Simulation summary

With harmonic transition-state theory on r2SCAN+rVV10//rev-vdW-DF2, we obtain for the reaction AlH(acac)* → Al(acac)* + H* on Al-terminated θ-CuAl2(001) (acac: acetylacetonate) (remark: the same calculation in rev-vdW-DF2 missed its lab check on barriers; the surface itself rearranges) a log10(k_f/s⁻¹) at 200 °C of 2.8, a log10(k_f/s⁻¹) at 300 °C of 4.7, a log10(k_f/s⁻¹) at 400 °C of 6.0 and a log10(k_rev/s⁻¹) at 300 °C, per site at unit coverages of 11.1.
With LAK on r2SCAN geometries, we obtain for a Ga atom (neighbours O at 1.79, 1.80 and 1.82 Å; nearest metal In at 2.96 Å; 1.85 Å from the defect) at an O vacancy (charge +1; the missing O was bonded to 2 In and 1 Ga; nearest metals Ga at 1.8 Å, In at 2.1 Å, In at 2.4 Å, In at 2.8 Å and Ga at 3.4 Å) in amorphous In-Ga-Zn oxide (In:Ga:Zn = 2:1:1) (remark: a learned potential made the glass; this form is never the stable one in HSE06) an atomic s spin population ρ_s in the PAW sphere of 0.015 electrons, a p contribution to the atom's net spin in its projector augmented-wave (PAW) sphere of 0.045 electrons and a d-orbital spin population in the atom's PAW sphere of 0.017 electrons.
Calculations on NO on Al3Sc(111) with mixed Al/Sc termination (A = 1.16 nm²) with r2SCAN+rVV10//rev-vdW-DF2 (remark: not checked against measurements) yield a mean energy of adsorption per adsorbed species at 0.9 nm⁻² (more negative = stronger binding, zero = unbound) of -3.21 eV and a mean energy of adsorption per adsorbed species at 3.4 nm⁻² (more negative = stronger binding, zero = unbound) of -3.27 eV.
With optB88-vdW//r2SCAN+rVV10, we obtain for tricarbonyl(trimethylenemethane)ruthenium adsorbed on a full inhibitor layer of acetic acid (bound by AcOH + OH* → C2H3O2* + H2O; 3.8 per nm²) on disordered RuO2 layer on Ru(0001), with 3.8 OH per nm² (a model of ruthenium's native oxide) (1.57 nm² cell) (remark: not checked against measurements; its electronic state is in doubt; one patch of a glass that a learned potential made) an E_ads of the molecule (negative = bound) of -1.01 eV.